Simulation summary

Within DFT-PBEsol, the (110) surface of Rh2ZnGe [P4/mmm] (4.2 Å film) is found to have a work function of 4.8 eV. A (110) slab of Zr₅Zn [P4/mmm] (d_slab = 4.5 Å) was studied in HSEsol, where its work function equals 4.1 eV. Within DFT (LDA), a (001)-oriented slab of Mn₄Al₃ (roughly 10 Å in thickness, a {100} face of the cubic parent, outermost aluminum substituted with cadmium) is found to have a work function of 4.3 eV. Within vdW-DF-C09, a (0001) film of Ta5Mo2 (about 13 Å thick ({111} on the underlying cubic axes), with Nb for the outermost Ta) is found to have a work function of 3.3 eV. Within DFT-r2SCAN, a (001) slab of InSnSe₃ [P1̄] (d_slab = 14.4 Å) is found to have a work function of 5.3 eV. A sheet of SnMoSe4 [Cm] (2 layers) was studied in DFT-r2SCAN, where its work function equals 5.5 eV. Within DFT-HSE06, the (100) surface of CaMgPd [Pnma] (14.5 Å film) is found to have a work function of 3.7 eV. Within HSE03, a (100) slab of ZrTi₄Ir [C2/m] (d_slab = 16.1 Å) is found to have a work function of 3.5 eV. Within BEEF-vdW, the (100) surface of Ta4MoC4 [I4/m] (13.8 Å film) is found to have a work function of 3.9 eV. The (11-20) surface of Ni2SnSb [P-6m2] (5.9 Å film) was studied in DFT-HSE06, where its work function equals 4.5 eV. A (010) slab of ErNiC₂ [Amm2] (d_slab = 4.5 Å) was studied in DFT-PBEsol, where its work function equals 3.7 eV. A (001)-oriented slab of Ca₈Mg₂Rh (approximately 13 Å thick, indexed in the ordered unit cell, with Sr on the outermost Ca sites) was studied in DFT-HSE06, where its work function equals 2.7 eV.